Bi₃Se₄ (R3̄m, No. 166), S dopant on a Se site (6-fold site), 1-in-16 replacement
functional: r2SCAN+D3(BJ)
ΔE_sub: -0.08 eV

PtN2 (Pa-3), Sn substituting for Pt, 1 in 8
functional: PET-OMat-S (machine-learned potential)
ΔE_sub: 0.36 eV

AgBiF₄ (I4₁md, No. 109), Pb dopant on a Bi site, 1-in-4 replacement
functional: MACE-MPA-0 (machine-learned potential)
ΔE_sub: 0.95 eV

Hf2Ta4C5 (C2/m), Si substituting for C (next to 6 Hf), 1 in 15
functional: BEEF-vdW
remark: doubtful: it includes the strain energy of another functional's geometry
ΔE_sub: 1.56 eV